Computed values

Calculations on the point defect V_F (q = 0) (next to 1 Li, 1 Na and 2 Y) in NaLiY2F8 (space group No. 63) (supercell size: 24 atoms) with TM yield a net spin moment of the cell of 1 μB and a largest spin moment on one atom of 0.196 μB.
With vdW-DF, we obtain for the point defect Ir_V in tetragonal scheelite BiVO4 (sublattice concentration 1/4) (remark: doubtful) a net spin moment of the cell of 0.222 μB and a largest spin moment on one atom of 0.108 μB.
With SOGGA, we obtain for the point defect V_P (q = 0) in BeGePAs (space group No. 24) (supercell size: 64 atoms) (remark: doubtful) a net spin moment of the cell of 0.497 μB and a largest spin moment on one atom of 0.064 μB.
Calculations on Fe substituting for P in CuPN2 (space group I-42d) (1 in 8) with DFT (PBEsol) (remark: doubtful: the moment doesn't fit the electron count, so bands are partly filled on this k-mesh) yield a net spin moment of the cell of 0.875 μB and a largest spin moment on one atom of 0.447 μB.